Computed values

Calculations on an O atom (bonded to 1 In and 2 Ga; to 1 In and 3 Ga without the defect; 3.33 Å from the defect) at an O vacancy holding one H (charge +1; as H on metal; the missing O was bonded to 1 In and 2 Ga; nearest metals Ga at 1.8 Å, Ga at 1.9 Å, In at 2.1 Å, Ga at 3.0 Å and Ga at 3.3 Å) in amorphous In-Ga oxide (In:Ga = 1:2) with LAK on r²SCAN geometries (remark: such values missed their lab check; a learned potential made the glass) yield a NQCC C_Q for ¹⁷O of 2.82 MHz.
With LAK on r²SCAN geometries, we obtain for an O atom (bonded to 1 Ga and 2 Zn; 3.02 Å from the defect) at an O vacancy (charge 0; the missing O was bonded to 2 Ga and 1 Zn; nearest metals Ga at 1.4 Å, Zn at 1.7 Å, Ga at 1.8 Å, Zn at 3.3 Å and Ga at 3.5 Å) in amorphous ternary oxide containing gallium and zinc in a mole ratio of 2 to 1 (remark: such values missed their lab check; a learned potential made the glass) a NQCC C_Q for ¹⁷O of 4.71 MHz.
With HSE06 on r²SCAN geometries, we obtain for an O atom (bonded to 2 In and 1 Ga at 1.81 to 2.17 Å) in amorphous ternary oxide containing indium and gallium in a mole ratio of 2 to 1 (quenched structure 6, no defects) (remark: such values missed their lab check; a learned potential made the glass) a NQCC C_Q for ¹⁷O of 6.22 MHz.
With HSE06 on r²SCAN geometries, we obtain for an O atom (bonded to 3 In and 1 Ga; 3.57 Å from the defect) at an O vacancy holding one H (charge -1; as H on metal; the missing O was bonded to 1 In and 2 Zn; nearest metals Zn at 1.7 Å, Zn at 1.9 Å, In at 2.3 Å, Ga at 3.3 Å and Ga at 3.7 Å) in amorphous mixed oxide of indium, gallium and zinc in the atomic proportions 1:2:1 (remark: such values missed their lab check; a learned potential made the glass; metals trap two of the electrons, and in HSE06 such forms are almost never as stable as charge +1) a NQCC C_Q for ¹⁷O of 2.06 MHz.
With DFT (r2SCAN), we obtain for an O atom (bonded to 1 In and 2 Ga; 3.02 Å from the defect) at an O vacancy (charge 0; the missing O was bonded to 1 In, 1 Ga and 1 Zn; nearest metals Ga at 1.5 Å, In at 1.8 Å, Zn at 2.5 Å, Ga at 3.3 Å and Ga at 3.5 Å) in amorphous mixed oxide of indium, gallium and zinc in the atomic proportions 1:4:1 (remark: such values missed their lab check; a learned potential made the glass) a NQCC C_Q for ¹⁷O of 6.75 MHz and a η$_Q$ of 0.07.
Calculations on an O atom (bonded to 3 Ga; to 1 In and 2 Ga without the defect; 2.10 Å from the defect) at an O vacancy holding one H (charge -1; as H on metal; the missing O was bonded to 3 Ga; nearest metals Ga at 1.8 Å, Ga at 1.8 Å, Ga at 2.6 Å, Ga at 3.4 Å and Ga at 3.5 Å) in amorphous ternary oxide containing indium and gallium in a mole ratio of 1 to 5 with DFT (r2SCAN) (remark: such values missed their lab check; a learned potential made the glass; metals trap two of the electrons, and in HSE06 such forms are almost never as stable as charge +1; includes a lasting rearrangement of the glass) yield a NQCC C_Q for ¹⁷O of 4.52 MHz and a η$_Q$ of 0.47.
Calculations on an O atom (bonded to 1 In and 2 Zn; 3.79 Å from the defect) at interstitial H (charge -1; as a hydroxyl; nearest metals Zn at 2.5 Å, Zn at 2.6 Å, In at 2.7 Å, In at 2.8 Å and In at 2.9 Å) in amorphous ternary oxide containing indium and zinc in a mole ratio of 2 to 1 with HSE06 on r²SCAN geometries (remark: such values missed their lab check; a learned potential made the glass; metals trap two of the electrons, and in HSE06 such forms are almost never as stable as charge +1; includes a lasting rearrangement of the glass) yield a NQCC C_Q for ¹⁷O of -2.61 MHz.
With DFT (r2SCAN), we obtain for an O atom (bonded to 2 Ga and 1 Zn; 3.96 Å from the defect) at interstitial H (charge -1; as H on metal; nearest metals Zn at 1.7 Å, Zn at 1.7 Å, Ga at 3.1 Å, Ga at 3.2 Å and Ga at 3.4 Å) in amorphous ternary oxide containing gallium and zinc in a mole ratio of 1 to 1 (remark: such values missed their lab check; a learned potential made the glass; usually not the lowest form at this charge; the sign means little, as η is near 1) a NQCC C_Q for ¹⁷O of -4.25 MHz and a η$_Q$ of 0.96.